SbAsN<sub>2</sub>O<sub>2</sub> in P1 was studied in RPA@r2SCAN, where its enthalpy of mixing ΔH<sub>mix</sub> from the Cc end members SbNO and AsNO equals -6.622 meV atom⁻¹.